crystal	space group	system	method	remark	result
monoclinic NiAgCu2 (0 1 0)	P21/m, #11	6.6 Å film	DFT-PBEsol	doubtful	DOS within ~0.2 eV of E_F 0.589 states/eV per atom
Sb4SeTe5	P2/m	sheet, 1 layer	HSEsol	-	EA 4.36 eV
cubic Ru3Sb	Pm-3m, #221	neutral Sb_Ru, 32-atom cell	DFT-r2SCAN	-	mean outward displacement of first-shell atoms from the defect site 0.045 Å; maximum change in position of a host atom 0.188 Å
monoclinic TaSbO5	C2/m, #12	neutral Ta_Sb, 28-atom cell	DFT-PBE	-	mean outward displacement of first-shell atoms from the defect site 0.001 Å; maximum change in position of a host atom 0.058 Å
monoclinic HfZrS4	C2/m, #12	two-dimensional structure, 1 layer	PBE0@PBE	-	valence band maximum below the vacuum level 7.26 eV
tetragonal TaSiAs	P4/nmm, #129	neutral Si_Ta, 24-atom cell, from the pure elements	MACE-MPA-0 (machine-learned potential)	-	defect formation energy 3.29 eV
tetragonal RuNiAl2 (1 1 0)	P4/mmm, #123	10.5 Å film	DFT-r2SCAN	-	surface formation energy 2.15 J m-2
rhombohedral Y2Sc2InN5	R-3m, #166	-	AM05	doubtful: it includes the strain energy of another functional's geometry	formation energy per atom -1.40 eV per atom
monoclinic AlIn5As6 (0 1 0)	Cm, #8	12.8 Å film	DFT-PBEsol	-	valence band maximum below the vacuum level 4.94 eV
monoclinic Cs4Bi2AsCl3	Cm, #8	-	DFT-PBEsol	-	formation energy per atom -1.05 eV per atom
NiSi	-	film with its surfaces parallel to the (010) planes, about 8 Å thick, with Pd for the outermost Ni	DFT-PBEsol	-	DOS within ~0.2 eV of E_F 0.247 states/eV per atom
tetragonal TlGaTe2 (1 0 1)	I4/mcm, #140	10.5 Å film	DFT-PBEsol	-	EA 4.20 eV